Computed values

We ran DFT (r2SCAN) on Ge$_3$Sb$_4$O$_{12}$ in I-43d, #220 (at T = 300 K) and found that its frequency ω at which the normalized cumulative κ$_L$ reaches 50% is 34 cm^-1 and its frequency ω at which the normalized cumulative κ$_L$ reaches 90% is 101 cm^-1.
When CaMg$_2$(PO$_4$)$_2$ in P-3, #147 (at T = 600 K) is calculated with DFT (r2SCAN), the frequency ω at which the normalized cumulative κ$_L$ reaches 50% is 82 cm^-1.
We ran DFT (r2SCAN) on SrHf$_4$(AsO$_4$)$_6$ in R-3, #148 (at T = 300 K) and found that its frequency ω at which the normalized cumulative κ$_L$ reaches 50% is 46 cm^-1 and its frequency ω at which the normalized cumulative κ$_L$ reaches 90% is 197 cm^-1.
When C$_2$HN$_3$ in Cmc2$_1$, #36 (at T = 600 K) is calculated with DFT (r2SCAN), the frequency ω at which the normalized cumulative κ$_L$ reaches 50% is 212 cm^-1 and the frequency ω at which the normalized cumulative κ$_L$ reaches 90% is 509 cm^-1.